* ordered Mg₀.₇₅Cd₀.₂₅Te [No. 215], H interstitial (Hᵢ), ordered phase of the alloy: r2SCAN+rVV10 hydrogen Bader net charge at a total defect charge of +1 -0.22 e, hydrogen Bader net charge at a total defect charge of -1 -0.87 e
* Ga3AlP4 [P-43m], H on P's site, an ordered alloy: r2SCAN hydrogen Bader net charge at a total defect charge of +2 -0.74 e, hydrogen Bader net charge at a total defect charge of 0 -0.64 e, hydrogen Bader net charge at a total defect charge of -1 -0.57 e, hydrogen Bader net charge at a total defect charge of -2 -0.52 e